trigonal Sn₂Ge₇Si₃ (#156), strained +1.5% in shear between [1-100] and [11-20] | r2SCAN | mean distance to the closest neighbouring atom: 2.453 angstrom | distance from silicon to the closest atom in its first coordination shell: 2.362 angstrom | maximum first-shell bond length around silicon: 2.543 angstrom
HfPd3Zn2 (P4/mmm), on the lattice of NbPd3Zn2 | r2SCAN | mean distance to the closest neighbouring atom: 2.662 angstrom | average distance from the Hf site to its 12 nearest neighbors: 2.860 angstrom
rhombohedral yttrium tungsten oxide Y₆WO₁₂ (#148), +2.4% [0001] uniaxial strain, lateral dimensions fixed | HSE06 | mean distance to the closest neighbouring atom: 2.095 angstrom | distance from tungsten to the closest atom in its first coordination shell: 1.934 angstrom | maximum first-shell bond length around tungsten: 1.934 angstrom
tetragonal MgAg₂SiSe₄ (#121), +3% [001] uniaxial strain, lateral dimensions fixed | HSE06 | mean distance to the closest neighbouring atom: 2.442 angstrom | distance from selenium to the closest atom in its first coordination shell: 2.301 angstrom | maximum first-shell bond length around selenium: 2.697 angstrom
tetragonal Al₂Se₂Te (#109), -4.5% [100] uniaxial strain, lateral dimensions fixed | r2SCAN | mean distance to the closest neighbouring atom: 2.437 angstrom | distance from tellurium to the closest atom in its first coordination shell: 2.546 angstrom | maximum first-shell bond length around tellurium: 2.568 angstrom
trigonal ordered Ga₀.₇₅Al₀.₂₅N (#156), +2.4% biaxial strain in (0001), no Poisson relaxation | r2SCAN | mean distance to the closest neighbouring atom: 1.955 angstrom | distance from aluminum to the closest atom in its first coordination shell: 1.906 angstrom | maximum first-shell bond length around aluminum: 1.953 angstrom
monoclinic hafnium nitride Hf₃N₄ (#12), -2.25% biaxial strain in (001), no Poisson relaxation | r2SCAN | mean distance to the closest neighbouring atom: 2.122 angstrom | distance from nitrogen to the closest atom in its first coordination shell: 2.083 angstrom | maximum first-shell bond length around nitrogen: 2.331 angstrom
Au3AsTe4 (I-42m), on the lattice of Cu3AsTe4 | r2SCAN | mean distance to the closest neighbouring atom: 2.580 angstrom | average distance from the Au site to its 4 nearest neighbors: 2.584 angstrom
triclinic zinc tantalum vanadium oxide ZnTaVO₆ (#1), +3% biaxial strain in (001), no Poisson relaxation | PBEsol | mean distance to the closest neighbouring atom: 1.799 angstrom | distance from zinc to the closest atom in its first coordination shell: 1.902 angstrom | maximum first-shell bond length around zinc: 2.009 angstrom
HfSnSe2Te2 (P-3m1), -3.6% uniaxial strain along [0001], other dimensions held | r²SCAN+D3(BJ) | mean distance to the closest neighbouring atom: 2.794 angstrom | distance from hafnium to the closest atom in its first coordination shell: 2.861 angstrom | maximum first-shell bond length around hafnium: 2.861 angstrom
trigonal Pb₃Hg₅S₆Se₂ (#156), with the lattice vectors of Cd₃Hg₅S₆Se₂ | r2SCAN | mean distance to the closest neighbouring atom: 2.576 angstrom | average distance from the Pb site to its 4 nearest neighbors: 2.769 angstrom
cubic intermetallic TiMn₂Ga (#225), +2.4% biaxial strain in (001), no Poisson relaxation | r2SCAN (remark: doubtful) | mean distance to the closest neighbouring atom: 2.687 angstrom | distance from gallium to the closest atom in its first coordination shell: 2.687 angstrom | maximum first-shell bond length around gallium: 2.687 angstrom
tetragonal platinum germanide Pt₂Ge (#139), with the lattice vectors of Pt₂Si | r2SCAN | mean distance to the closest neighbouring atom: 2.471 angstrom | average distance from the Ge site to its 8 nearest neighbors: 2.471 angstrom
orthorhombic strontium palladium hydride SrPdH₄ (#71), strained +4.5% in shear between [001] and [100] | r2SCAN | mean distance to the closest neighbouring atom: 1.804 angstrom | distance from hydrogen to the closest atom in its first coordination shell: 1.632 angstrom | maximum first-shell bond length around hydrogen: 1.632 angstrom
monoclinic barium calcium oxide Ba₂CaO₃ (#15), strained +3.6% in shear between [001] and [010] | r2SCAN | mean distance to the closest neighbouring atom: 2.320 angstrom | distance from oxygen to the closest atom in its first coordination shell: 2.183 angstrom | maximum first-shell bond length around oxygen: 2.257 angstrom
TiNBr (Pmmn), on the lattice of HfNBr | r²SCAN+D3(BJ) | mean distance to the closest neighbouring atom: 2.244 angstrom | average distance from the Ti site to its 4 nearest neighbors: 2.058 angstrom